Simulation summary

NiTlSbCl6 in P312, trigonal by r²SCAN+U+rVV10 => first-neighbor distance r(Ni–Cl) 2.42 Å, first-neighbor distance r(Sb–Cl) 2.66 Å, first-neighbor distance r(Tl–Cl) 3.14 Å
KSi2N3 in Cmc2_1, orthorhombic by r2SCAN meta-GGA => first-neighbor distance r(Si–N) 1.66 Å, first-neighbor distance r(K–N) 2.68 Å
Rh2InTe in P21/c by r2SCAN meta-GGA => first-neighbor distance r(Rh–Te) 2.58 Å, first-neighbor distance r(Rh–In) 2.67 Å
ordered LaSe0.8S0.2 in I4/mmm, tetragonal by r²SCAN+rVV10 => first-neighbor distance r(La–S) 2.92 Å, first-neighbor distance r(La–Se) 3.02 Å
CrDyO4 in I4_122, tetragonal by r²SCAN+U => first-neighbor distance r(Cr–O) 1.69 Å, first-neighbor distance r(Dy–O) 2.30 Å
IrCs2BrCl5 in I4mm, tetragonal by r²SCAN+rVV10 => first-neighbor distance r(Ir–Cl) 2.34 Å, first-neighbor distance r(Ir–Br) 2.47 Å, first-neighbor distance r(Cs–Cl) 3.59 Å
KCuFe2Cl8 in P-3 by r²SCAN+U+rVV10 => first-neighbor distance r(Fe–Cl) 2.21 Å, first-neighbor distance r(Cu–Cl) 2.46 Å, first-neighbor distance r(K–Cl) 3.50 Å
AgFr2I5 in Fmmm, orthorhombic by r²SCAN+rVV10 => first-neighbor distance r(Ag–I) 2.65 Å, nearest-neighbour I–I distance 2.98 Å, first-neighbor distance r(Fr–I) 3.91 Å
Cs2Cd2Te2S in C2/m by r²SCAN+rVV10 => first-neighbor distance r(Cd–S) 2.48 Å, first-neighbor distance r(Cd–Te) 2.87 Å, first-neighbor distance r(Cs–S) 3.41 Å
Ti2IBr2Cl in Pmn2_1, orthorhombic by r²SCAN+U+rVV10 => first-neighbor distance r(Ti–Cl) 2.58 Å, first-neighbor distance r(Ti–Br) 2.71 Å, first-neighbor distance r(Ti–I) 2.90 Å
AgIrF6 in C2/m by r2SCAN meta-GGA => first-neighbor distance r(Ir–F) 1.87 Å, first-neighbor distance r(Ag–F) 2.32 Å
BiAlO3 in Pmc21 by r2SCAN meta-GGA => first-neighbor distance r(Al–O) 1.80 Å, first-neighbor distance r(Bi–O) 2.21 Å